Calculated properties

| compound | theory | remark | energy relative to the rocksalt structure [meV/atom] |
|---|---|---|---|
| B2 LiI | PBE+D3(BJ) | doubtful: it includes the strain energy of another functional's geometry | 295.4 |